| Formula | Symmetry | Case | Method | Formation energy per atom [eV atom⁻¹] | observed |
|---|---|---|---|---|---|
| Sc5C3As | Cmcm | - | r²SCAN | -0.86 | - |
| zinc molybdate | I-4 | spin polarisation off | r²SCAN | -1.94 | ZnMoO4 (P-1): formation enthalpy = -1139.7 kJ/mol |
| YHfSnN3 | Pnma | - | r2SCAN+rVV10 | -1.38 | - |
| Rh2Si2Se | P2_1/m | - | r2SCAN+rVV10 | -0.69 | - |
| VCrGe2 | Cmmm | - | r²SCAN | -0.09 | - |
| Fe3O(HPO4)2(OH)3 | Cm | - | r2SCAN+U+rVV10 | -1.67 | - |
| Ta3SiBi2 | Cm | - | r2SCAN+rVV10 | -0.23 | - |
| Cu12VAs3S16 | R3c | - | r²SCAN | -0.39 | - |
| TiRu2P3 | P21/c | no spin | r2SCAN+rVV10 | -0.84 | - |
| In2WO5 | P2_1 | - | r²SCAN | -1.91 | - |
| TlH3Br4 | R-3c | - | r2SCAN+rVV10 | -0.43 | - |
| Bi3GaSe6 | Pnma | - | r²SCAN | -0.49 | - |
| ZrSnS3 | Pnma | - | r²SCAN | -1.29 | - |
| Sr2MnO3 | Immm | - | r²SCAN | -2.66 | - |
| SnAs2O5 | P2/c | - | r2SCAN+rVV10 | -1.43 | - |
| K2FeCrV2O9 | P2_1/m | - | r²SCAN | -2.33 | - |